Task: estimate the optB88-vdW//rev-vdW-DF2 result for the reaction CH3CH(CH3)OH* → CH3C(CH3)OH* + H* on Ir(111) precovered with 1.9 hfac per nm² (1.61 nm² cell, hfac: hexafluoroacetylacetonate) (remark: the same calculation in rev-vdW-DF2 missed its lab check on clean surfaces' barriers; the barrier may be too low, as DFT didn't follow the whole path).
Answer: activation barrier relative to the adsorbed reactant 0.58 eV

Task: estimate the HSE06-D3(BJ)//r2SCAN+rVV10 result for the reaction O-H* + TaCl5 → O-TaCl4* + HCl (first ligand exchange) on hydroxylated monoclinic ZrO2(-111), with 4.5 bridging OH per nm² (1.33 nm² cell) (remark: not checked against measurements).
Answer: reaction energy with both reactants and products at infinite separation -2.95 eV and energy change from the separated reactants to the separated products, at the energetically preferred site found -3.02 eV

Q: What does r2SCAN give for N substituting for O near the a-Al2O3/a-InGa3Zn2O8 interface (2.5 Å into the amorphous InGa3Zn2O8 from interface 1, at a site bonded to 2 Ga + 2 Zn) (remark: one site in one model; the glass itself may hold the carrier; includes a wider rearrangement of the stack; not converged with the cell's size; an unsure charge correction; the same calculation in HSE06 missed its lab check)?
A: The Fermi level above the amorphous InGa3Zn2O8 VBM at which charge states +5 and -1 have equal formation energy is 1.27 eV.

Q: What does PBE0-D3(BJ)/SMD//B3LYP-D4 give for the process HF + Si(OH)3(Ge(SiH3)3) → SiF(OH)3 + GeH(SiH3)3 in the aqueous phase (undissociated molecules at 1 mol/L in pure water, no explicit solvent) (remark: checked against only a few measurements; the continuum hydrates HF too weakly)?
A: The ΔG at 25 °C is -116.8 kJ/mol.

Q: What does rev-vdW-DF2 give for CH3CCH on Al/Ni-terminated NiAl(110) in the presence of preadsorbed Al(CH3) (5.3 × 10¹⁴ cm⁻²) (0.94 nm² cell) (remark: this method missed its lab check on clean surfaces)?
A: The E_ads (negative if bound) is -1.77 eV and the change in adsorbate binding energy from the clean surface (positive = weakened, negative = strengthened) is 0.23 eV.

Task: estimate the r2SCAN result for (0001) cleavage of gallium oxide in R-3c, No. 167 (corundum-type structure, cut between atomic planes 0.60 Å apart, with Ga outermost on both sides) (remark: not checked against measurements).
Answer: relaxed cleavage energy (sum over both faces, 1×1 cell) 2.45 J m-2, rigid W_sep (both faces together, unrelaxed) 5.33 J m-2, maximum traction under rigid separation 38.4 GPa, crack opening at the maximum of the traction–separation curve 0.53 Å and unrelaxed work of separation per bond broken 1.20 eV

Task: estimate the LC-ωPBE-D3(BJ)/SMD//B3LYP-D4 result for the aqueous oxidation of the Si-H bond of Si-H at a corner of a ten-atom cage cut from silicon and capped with H, as on a (111) face (a cluster model of silicon) by H2O2 with HCl (3 further explicit waters, etchant at 1 mol/L, its parts already together, one-step oxidation) (remark: this method missed its lab check; the change with temperature is unreliable; B3LYP-D4 and ωB97M-V disagree, so the saddle may be misplaced).
Answer: log10 k (Eyring, per bond, k in s⁻¹, 80 °C, 1 M preassociated etchant) -12.2

Task: estimate the LAK on r2SCAN geometries result for an O atom (bonded to 2 Ga and 1 Zn at 1.80 to 1.96 Å) in amorphous Ga-Zn oxide (Ga:Zn = 1:1) (defect-free, quenched sample 5) (remark: such values missed their lab check; a learned potential made the glass).
Answer: ¹⁷O quadrupolar coupling constant C_Q 4.56 MHz

Q: What does harmonic transition-state theory on rev-vdW-DF2 give for Mo(NH3)(PF3)2* → Mo(NH3)(PF3)* + PF3* on the Mo/N-terminated β-Mo2N(001) surface (remark: this method missed its lab check on barriers; the path may rise further; only an estimate, as no saddle converged; further bonds break past the saddle)?
A: The 200 °C forward rate constant, log10(k/s⁻¹) is 8.6, the 300 °C forward rate constant, log10(k/s⁻¹) is 9.7, the 400 °C forward rate constant, log10(k/s⁻¹) is 10.4 and the base-10 logarithm of the per-site reverse rate constant in s⁻¹ at 300 °C and unit coverages is 13.1.

Task: estimate the DD-PBE0 result for a-In-Ga-Zn-O (In:Ga:Zn = 10:1:1) containing an H_i defect (177-atom sample no. 6) (remark: a learned potential made the glass; the activation energy is too high, to judge by measurements).
Answer: percolation threshold energy for long-range hopping above the most stable site, charge state +1 1.27 eV

Q: What does LAK on r2SCAN geometries give for a Ga atom (bonded to 4 O; 3.55 Å from the defect) at an O vacancy holding one H (charge -1; as H on metal; the missing O was bonded to 2 Ga and 2 Zn; nearest metals Ga at 1.6 Å, Zn at 1.7 Å, Zn at 2.0 Å, Ga at 2.5 Å and Zn at 3.4 Å) in amorphous InGaZnO4 (cooled at 3 K/ps) (remark: such values missed their lab check; a learned potential made the glass; it may ionize in a larger cell; metals trap two of the electrons, and in HSE06 such forms are almost never as stable as charge +1; the sign means little, as η is near 1)?
A: The nuclear quadrupole coupling constant C_Q of ⁷¹Ga is 6.4 MHz.

Task: estimate the r2SCAN-D4//ωB97X-D3(BJ) result for the gas-phase ion-pair formation e⁻ + Se(NEtMe)2 → Se(NEtMe)⁻ + NEtMe⁺ (rearranged) + e⁻ (remark: not checked against measurements).
Answer: reaction threshold energy from thermochemistry at 0 K 5.49 eV

Q: What does r2SCAN+rVV10 give for the reaction TiH3* + F* → Ti vacancy + TiH3F(g) at a top Ti atom (originally bonded to 4 O and 2 F) on fluorinated anatase TiO2(101) (10.3 F nm⁻²) (1.16 nm² cell) (remark: not checked against measurements; a state may be metastable)?
A: The desorption energy of the etching product is 4.05 eV.

Q: What does r2SCAN give for Pb replacing Ti at the peak of the γ-surface path for a 1/3[-12-10] displacement on (10-10) in titanium in P63/mmc, No. 194 (remark: this method probably overstates the magnetism)?
A: The magnetic moment of Pb at the site nearest the fault plane is 0.02 Bohr magnetons and the local magnetic moment on Pb in the bulk-like region away from the fault is 0.00 Bohr magnetons.

Q: What does r2SCAN give for an O atom (bonded to 2 In and 2 Zn; 3.27 Å from the defect) at an O vacancy with one H 3.6 Å away (charge -1; as H on metal; the missing O was bonded to 2 In and 1 Zn; the metals nearest to the vacant site are In at 1.6 Å, In at 2.1 Å, In at 2.2 Å, Zn at 2.6 Å and Zn at 3.1 Å) in amorphous InGaZnO_x (In/Ga/Zn molar ratio 3/1/1) (remark: such values missed their lab check; a learned potential made the glass; it may ionize in a larger cell; metals trap two of the electrons, and in HSE06 such forms are almost never as stable as charge +1)?
A: The ¹⁷O quadrupolar coupling constant C_Q is -2.60 MHz and the quadrupole asymmetry parameter η is 0.82.

Q: What does r2SCAN give for the Se–Pt complex (Se(Si)–Pt(Si)) in silicon-I (in its lowest form at each charge)?
A: The minimum eigenvalue of the elastic dipole tensor P(q = +1), electron chemical potential at the VBM (positive for a defect that expands the host) is -6.4 eV, the second-largest principal value of the elastic dipole tensor P_ij at q = +1 with the Fermi level at the valence band edge (positive sign for expansion) is 1.3 eV and the largest eigenvalue of the defect force-dipole tensor at charge +1, with the Fermi level at the valence band edge (positive when the defect expands the lattice) is 10.3 eV.

Q: What does HISS give for the Zr–Zr complex (Zr(Si)–Zr(Si)) in low quartz (silica) (net spin 0 μB at charge 0 and 1 μB at charge -1, in a metastable form at charge -1) (remark: the same atoms are lower as another defect; the pair isn't bound at some charges; one vibration describes it poorly; such barriers missed their lab check, and real ones can be far lower)?
A: The classical barrier to electron trapping by the defect in charge state 0, from configuration-coordinate curves is 0.09 eV and the non-radiative electron-capture barrier by Marcus theory, starting from charge state 0 is 0.06 eV.

Task: estimate the ωB97X-D3(BJ) result for the gas-phase proton-transfer reaction In(CH3)2Cl + HCl → In(CH3)Cl2 + CH4.
Answer: r(In–C) of the reacting bond in the first reactant 2.12 Å, In–C Mayer bond order in the first reactant (reacting bond) 1.06, Hirshfeld charge of In in the first reactant 0.62 e, r(H-Cl) for the reacting bond of reactant 2 1.28 Å and second-reactant Mayer bond order for the H–Cl bond that undergoes reaction 0.99

Q: What does HSE06 give for monoclinic P21/c Hf0.5Zr0.5O2 co-doped with Y (9.38%) and V (9.38%) on the cation sublattice (stress-free, one quasi-random Hf13Zr13Y3V3O64 cell)?
A: The average clamped static dielectric constant is 21.4, the lowest principal static dielectric constant at constant strain is 16.7, the intermediate principal clamped static permittivity ε^S is 22.3 and the maximum principal value of the clamped static dielectric tensor (constant strain) is 25.3.

Task: estimate the DD-PBE0 result for H_O in a-InScO (In:Sc = 5:1) (remark: a learned potential made the glass; not checked against measurements; leaves out levels buried in the valence band; some of its traps are shallow in r2SCAN, and may ionise in a larger cell).
Answer: σ(occupied KS defect level) over sites, q = -1 0.34 eV

Q: What does CCSD(T)//ωB97X-D3(BJ) give for gaseous ReI5 (name: rhenium pentaiodide) (remark: not checked against measurements; probably a little low, as the bonds to iodine come out too short)?
A: The vertical electron affinity is 3.16 eV.

Q: What does PBEsol ΔSCF on HSE06 geometries give for an Al atom (bonded to 4 N at 1.89 to 1.91 Å; 3.9 Å from the defect's centre; 1.6 Å into the Al0.25Ga0.75N from the interface at the Ga face (0001) of GaN) at interstitial H (charge +1; 0.2 Å into the Al0.25Ga0.75N from the interface at the Ga face (0001) of GaN) in a stack of Al0.25Ga0.75N/GaN(0001) with the Al0.25Ga0.75N coherently strained to the substrate (remark: atoms' shifts narrowly missed their lab check; one small model of the interface; the alloy is an ordered stand-in; the frozen core made Al's shifts 12% off in test molecules)?
A: The Al 2p BE shift (reference: mean line position inside defect-free Al0.25Ga0.75N) is 0.30 eV, the Al 2p initial-state shift with respect to the average binding energy in the interior of the Al0.25Ga0.75N without the defect is 0.30 eV and the screening part of ΔBE(Al 2p) vs. avg. BE inside defect-free Al0.25Ga0.75N is 0.00 eV.

Q: What does PBEsol give for FeAl in Pm-3m (in tension along [110], other stresses relaxed) (remark: past the first instability in r2SCAN)?
A: The true tensile stress σ at ε = 22.5% is 37.4 GPa, the true tensile stress σ at ε = 25% is 38.1 GPa, the true tensile stress σ at ε = 27.5% is 38.4 GPa, the true tensile stress σ at ε = 30% is 38.2 GPa, the true tensile stress σ at ε = 32.5% is 37.6 GPa and the true tensile stress σ at ε = 35% is 36.8 GPa.

Task: estimate the HSE06 on r2SCAN+rVV10 geometries result for polar orthorhombic (Pca21) HfO2 with Eu on 18.8% of the cation sites and compensating vacancies on 4.69% of the O sites (stress-free, one quasi-random Hf26Eu6O61 cell, uniform polarization reversal through the tetragonal structure) (remark: not checked against measurements; the polar phase is strongly distorted; a more distorted form of the stress-free polar phase is lower; the tetragonal structure is distorted; the reversed state isn't stable).
Answer: E_b to reach the tetragonal phase 3.6 meV per formula unit

Q: What does r2SCAN+rVV10 + harmonic transition-state theory on rescaled rev-vdW-DF2 geometries and vibrations give for in-diffusion of H at ferromagnetic Co(0001) (the most weakly bound atom of an adsorbed layer of 14.7 H atoms/nm² (7 per cell), with the others left on the surface, from its most stable site on the surface to that up to 2.15 Å deep, no tunneling) (remark: not checked against measurements; the saddle leads to a state with another adatom moved)?
A: The log₁₀(k/s⁻¹) at 200 °C is 3.4, the log₁₀(k/s⁻¹) at 300 °C is 5.1 and the log₁₀(k/s⁻¹) at 400 °C is 6.3.

Task: estimate the ωB97M-V/SMD//B3LYP-D4 result for the aqueous reaction with reactants H2O2 and Al(OH)2(NH2)(H2O) and products Al(OH)2(ONH2)(H2O) and H2O (undissociated molecules at 1 mol/L in pure water, no explicit solvent) (remark: checked against only a few measurements).
Answer: ΔG at 25 °C -91.8 kJ/mol and electronic reaction energy -111.2 kJ/mol

Task: estimate the ωB97M-V/SMD//B3LYP-D4 result for the first transition state along the NH3-mediated Si–Ge hydrolysis pathway of an aqueous SiH(OH)2-GeH3 cluster representing SiGe (3 further explicit waters, etchant at 1 mol/L, associative path; at this point: Si-O forms and H transfer).
Answer: Wiberg bond index of the Si–Ge bond to the leaving group 0.90, IAO charge on the central Si atom 1.25 e, q_IAO(leaving Ge) 0.13 e and Wiberg bond index (WBI) for the incipient Si–O bond 0.33

Task: estimate the r2SCAN-D4//rev-vdW-DF2 result for solid Os(C7H10)(C6H6) (C7H10 has SMILES CC1=CCCC=C1) (molecular crystal, space group P212121, 4 formula units per primitive cell, hypothetical packing copied from the Ru analogue) (remark: the same calculation in rev-vdW-DF2 missed its lab check on differences between like compounds).
Answer: sublimation enthalpy ΔH_sub at 298 K 87.9 kJ/mol

Task: estimate the r2SCAN result for C substituting for Si at the tetragonal WSi2(110)/N-terminated TiN(111) coincidence interface (one solute atom per 0.71 nm², matched at 4:9 surface cells, rotated by 0.2°, TiN strained by 1.2% and 0.4%) (remark: not checked against measurements; an idealized interface, with no sites tried inside the TiN).
Answer: energy of the solute at its most stable segregation site minus that on a substitutional site in bulk WSi2 -2.77 eV

Q: What does optB86b-vdW on r2SCAN geometries give for Ir migration by the vacancy mechanism in NbN in P-6m2 (on Nb's site, paired with a vacancy of Nb) (remark: not checked against measurements; activation energies built on it missed their lab check)?
A: The E_m in the (001) plane is 3.47 eV, the upper bound on the 3D migration barrier is 4.19 eV and the E_saddle,max (solute hops) − E_min (solute–vacancy pair) is 3.29 eV.

Task: estimate the LAK on r2SCAN geometries result for an O atom (bonded to 4 In at 2.07 to 2.29 Å) in amorphous oxide of In and Ga in the atomic ratio 3:1 (defect-free, quenched sample 8) (remark: such values missed their lab check; a learned potential made the glass).
Answer: ¹⁷O quadrupolar coupling constant C_Q 1.97 MHz

Q: What does harmonic transition-state theory on RPBE//rev-vdW-DF2 give for the reaction Al(C2H5)2(EtCp)* → Al(C2H5)(EtCp)* + C2H5* on Al-terminated Ni2Al3(10-11)?
A: The log10 of the reaction probability per gas-surface collision at 300 °C is -9.7.